Calculated properties

- tetragonal TiCoNi2 (#123): r2SCAN C12 162.3 GPa, C13 152.1 GPa, C33 320.6 GPa, C44 146.1 GPa, largest atomic spin magnetic moment 0.922 μ_B, isotropic Poisson ratio (VRH) 0.268
- tetragonal VRuFe2 (#123): PBEsol C12 233.9 GPa, C13 185.2 GPa, C33 317.6 GPa, C44 172.1 GPa, largest atomic spin magnetic moment 1.244 μ_B, isotropic Poisson ratio (VRH) 0.291
- CsCl-type neptunium monotelluride: PBEsol C12 51.90 GPa, C44 51.00 GPa, largest atomic spin magnetic moment 4.260 μ_B, isotropic Poisson ratio (VRH) 0.255, longitudinal wave velocity of the polycrystalline aggregate 3.348 km/s, polycrystalline transverse sound velocity 1.919 km/s
- tetragonal MoCo2Pt (#123): PBEsol C12 207.5 GPa, C13 224.7 GPa, C33 400.6 GPa, C44 180.0 GPa, largest atomic spin magnetic moment 0.101 μ_B, isotropic Poisson ratio (VRH) 0.291